Computed values

C₇H₆K₃N₃O₄PbS₃ (No. 11) | r2SCAN+rVV10 | mean S Bader volume: 31.1 Å3
AuPdPtTe₄ (No. 74) | r2SCAN+rVV10 | mean Pd Bader volume: 18.1 Å3 | mean Pt Bader volume: 20.9 Å3 | mean Au Bader volume: 29.6 Å3 | mean Te Bader volume: 28.7 Å3
CuO₅Pd₂ (No. 15) | r2SCAN+U | mean Cu Bader volume: 9.8 Å3 | mean Pd Bader volume: 11.2 Å3 | mean O Bader volume: 10.7 Å3
Pd₂Pt₆Rh (No. 12) | r2SCAN | mean Rh Bader volume: 13.6 Å3 | mean Pd Bader volume: 14.1 Å3 | mean Pt Bader volume: 15.9 Å3
C₁₀H₆O₄N₄ (No. 69) | r2SCAN+rVV10 | mean C Bader volume: 8.1 Å3 | mean H Bader volume: 3.2 Å3 | mean O Bader volume: 16.6 Å3 | mean N Bader volume: 12.1 Å3
Ga₂La₅ (No. 72) | r2SCAN | mean La Bader volume: 29.3 Å3 | mean Ga Bader volume: 33.2 Å3
MoReTi (No. 63) | r2SCAN | mean Ti Bader volume: 9.3 Å3 | mean Mo Bader volume: 15.8 Å3 | mean Re Bader volume: 20.7 Å3
CCoTi (No. 189) | r2SCAN | mean Ti Bader volume: 8.2 Å3 | mean Co Bader volume: 10.1 Å3 | mean C Bader volume: 10.4 Å3
FeSc₂Zn (No. 123) | r2SCAN | mean Sc Bader volume: 11.9 Å3 | mean Fe Bader volume: 23.2 Å3 | mean Zn Bader volume: 23.8 Å3
SrMgRuGa2 (P4/mmm) | r2SCAN | mean Sr Bader volume: 21.4 Å3 | mean Mg Bader volume: 9.5 Å3 | mean Ru Bader volume: 33.7 Å3 | mean Ga Bader volume: 24.8 Å3
HfInNiPt (No. 216) | r2SCAN | mean Hf Bader volume: 13.1 Å3 | mean Ni Bader volume: 14.8 Å3 | mean Pt Bader volume: 22.3 Å3 | mean In Bader volume: 16.1 Å3
V2PdC (R-3m) | r2SCAN | mean V Bader volume: 9.1 Å3 | mean Pd Bader volume: 18.7 Å3 | mean C Bader volume: 10.2 Å3